Simulation summary

Task: estimate the r2SCAN+rVV10//rev-vdW-DF2 result for the dissociation of adsorbed CH<sub>2</sub>CH(CH<sub>2</sub>)O into adsorbed CH<sub>2</sub>CH(CH)O and H on Ir(100) (remark: the same calculation in rev-vdW-DF2 missed its lab check).
Answer: activation energy from the adsorbed reactant 0.64 eV

Q: What does optB88-vdW//rev-vdW-DF2 give for Ru(acac)3* ⟶ Ru(acac)2* + acac* over Ru(10-15) at a precoverage of 5.9 NH nm⁻² (1.69 nm² cell, acac: acetylacetonate) (remark: the same calculation in rev-vdW-DF2 missed its lab check on clean surfaces' barriers; the layer rearranges into a higher form than its reference, and a lower one may exist; the search may have missed a lower arrangement of the layer)?
A: The activation energy from the adsorbed reactant is 0.33 eV and the transition-state energy relative to the gas-phase reactant is -2.29 eV.